{"compound": "amorphous HfO2 with 6.7 OH/nm²", "system": "reaction C11H19O2* + H2O → Hthd + OH* at a full inhibitor layer of 2,2,6,6-tetramethyl-3,5-heptanedione (enol) (bound by Hthd + OH* → C11H19O2* + H2O; 1.7 per nm²), 1.19 nm² cell", "method": "optB88-vdW//r2SCAN+rVV10", "remark": "r2SCAN+rVV10 missed its lab check on layers' densities and losses; crowded by its periodic images; one patch of a glass that a learned potential made", "activation barrier (from the adsorbed state) [eV]": 1.86, "transition-state energy (relative to the separated reactants) [eV]": 0.75}
{"compound": "amorphous SiO2 with 4.1 OH/nm²", "system": "reaction C4H11O2Si* + H2O → C4H12O3Si + H* at a full inhibitor layer of butyltrihydroxysilane (bound by Si(nBu)(OH)3 + H* → SiC4H11O2* + H2O; 2.8 per nm²), 1.45 nm² cell, gas at 10 Pa", "method": "transition-state theory on rev-vdW-DF2//r2SCAN+rVV10", "remark": "r2SCAN+rVV10 missed its lab check on layers' densities and losses; one patch of a glass that a learned potential made; the slab has a lower form", "log10 of the net rate per site in s⁻¹, ignoring competing reactions (150 °C)": -10.6, "log10 of the net rate per site in s⁻¹, ignoring competing reactions (250 °C)": -8.6, "log10 of the net rate per site in s⁻¹, ignoring competing reactions (350 °C)": -7.2, "log10 of the net rate per site in s⁻¹, ignoring competing reactions (450 °C)": -6.2}
{"compound": "clean Cu(111)", "system": "reaction Ru(chd)(CO)3 → Ru(CO)3* + chd* (Ru(chd)(CO)3 = tricarbonyl(1,3-cyclohexadiene)ruthenium) at a full inhibitor layer of aniline (bound by aniline → C6H6N* + ½ H2; 5.4 per nm²), 1.48 nm² cell, gas at 10 Pa", "method": "transition-state theory on rev-vdW-DF2//r2SCAN+rVV10", "remark": "not checked against measurements; a surface atom is drawn up, over an unknown barrier; from a constrained structure, not a true saddle; the final products' energy is unknown; with estimated vibrations", "log10 of the net rate per site in s⁻¹, ignoring competing reactions (150 °C)": -34.4, "log10 of the net rate per site in s⁻¹, ignoring competing reactions (250 °C)": -27.9, "log10 of the net rate per site in s⁻¹, ignoring competing reactions (350 °C)": -23.4}
{"compound": "clean Ru(0001)", "system": "reaction Cu(hfac)2 → Cu(hfac)* + hfac* (Cu(hfac)2 = bis(hexafluoroacetylacetonato)copper), 1.57 nm² cell", "method": "RPBE//r2SCAN+rVV10", "remark": "r2SCAN+rVV10 missed its lab check on barriers; a higher saddle may lie on the way; an unconfirmed saddle; crowded by its periodic images; the adsorbed molecule has a nearly broken bond", "activation barrier (from the adsorbed state) [eV]": 0.39}
{"compound": "TiN (100), bare", "system": "reaction [C2F3O2]* + Mo(CO)6 → [C2F3O2]Mo(CO)5* + CO at a full inhibitor layer of CF3COOH (bound by CF3COOH → C2O2F3* + ½ H2; 5.6 per nm²), 1.78 nm² cell, gas at 10 Pa", "method": "transition-state theory on r2SCAN+rVV10", "remark": "not checked against measurements; from a constrained structure, not a true saddle; the final products' energy is unknown; with estimated vibrations", "log10 of the net rate per site in s⁻¹, ignoring competing reactions (150 °C)": -78.7, "log10 of the net rate per site in s⁻¹, ignoring competing reactions (250 °C)": -64.1, "log10 of the net rate per site in s⁻¹, ignoring competing reactions (350 °C)": -54.1}
{"compound": "clean W(110)", "system": "reaction Mo(cht)(CO)3 → Mo(cht)(CO)2* + CO* (Mo(cht)(CO)3 = tricarbonyl(cycloheptatriene)molybdenum) at a full inhibitor layer of butanal (bound by butanal → C4H7O* + ½ H2; 4.0 per nm²), 1.48 nm² cell", "method": "rev-vdW-DF2//r2SCAN+rVV10", "remark": "not checked against measurements; the inhibitors move aside, over an unknown barrier", "reaction energy (from the separated reactants to the adsorbed products) [eV]": 0.05}